{"compound": "phosphorus incorporated at one Al lattice site 4.0 Å beneath the Al3Ta(110) surface (Al-terminated)", "method": "r2SCAN+rVV10 on rescaled rev-vdW-DF2 geometries", "remark": "the same calculation in rev-vdW-DF2 missed its lab check on pure metals", "substitution energy E_sub with PH3 gas minus 3/2 H2 as the P reservoir and solid Al as the Al reservoir [eV]": 0.41}
{"compound": "single Cu-for-Ta substitution 3.3 Å deep in the N-terminated ε-TaN(10-11) slab", "method": "RPBE on rescaled rev-vdW-DF2 geometries", "remark": "the same calculation in rev-vdW-DF2 missed its lab check on pure metals", "energy to replace one tantalum atom with copper using the elemental solids as reservoirs [eV]": 3.53}
{"compound": "Pd in place of one Ni atom 1.7 Å below the Ni/Si-terminated NiSi(111) surface", "system": "axes b < a < c", "method": "RPBE on rescaled rev-vdW-DF2 geometries", "remark": "the same calculation in rev-vdW-DF2 missed its lab check on pure metals", "formation energy of substitutional Pd on the Ni site, referenced to solid Pd and ferromagnetic solid Ni [eV]": 0.14, "impurity segregation energy, E(this site) − E(same site type 4.0 Å deep) [eV]": -0.07}
{"compound": "substitutional W impurity at a lattice site 1.8 Å beneath the (100) surface of Rh", "method": "rev-vdW-DF2", "remark": "this method missed its lab check on pure metals", "energy to replace one rhodium atom with tungsten using the elemental solids as reservoirs [eV]": -1.39, "impurity segregation energy, E(this site) − E(same site type 3.7 Å deep) [eV]": -0.50}
{"compound": "one substitutional nickel atom on the molybdenum sublattice 2.3 Å beneath the Mo/Si-terminated (110) facet of tetragonal-phase MoSi2", "method": "RPBE on rescaled rev-vdW-DF2 geometries", "remark": "the same calculation in rev-vdW-DF2 missed its lab check on pure metals", "energy of substituting an atom from ferromagnetic solid nickel for molybdenum, with the removed atom going to solid molybdenum [eV]": 1.88, "impurity segregation energy, E(this site) − E(same site type 4.6 Å deep) [eV]": -0.20}
{"compound": "Ga in place of one Si atom in the top plane of the Si-terminated NiSi2(111) surface", "method": "r2SCAN+rVV10 on rescaled rev-vdW-DF2 geometries", "remark": "the same calculation in rev-vdW-DF2 missed its lab check on pure metals", "substitution energy E_sub with GaH3 gas minus 3/2 H2 as the Ga reservoir and solid Si as the Si reservoir [eV]": -1.79, "impurity segregation energy, E(this site) − E(same site type 4.6 Å deep) [eV]": 0.07}
{"compound": "single Zn-for-Ti substitution 4.0 Å under the terminating Al plane of Al3Ti(110)", "method": "rev-vdW-DF2", "remark": "this method missed its lab check on pure metals", "energy to replace one titanium atom with zinc using the elemental solids as reservoirs [eV]": 1.71}
{"compound": "P in place of one N atom 2.1 Å below the TiN(100) surface", "method": "r2SCAN+rVV10 on rescaled rev-vdW-DF2 geometries", "remark": "the same calculation in rev-vdW-DF2 missed its lab check on pure metals", "substitution energy (P taken from gaseous PH3 minus 3/2 H2, N returned to gaseous NH3 minus 3/2 H2) [eV]": 3.57, "impurity segregation energy, E(this site) − E(same site type 4.3 Å deep) [eV]": -0.08}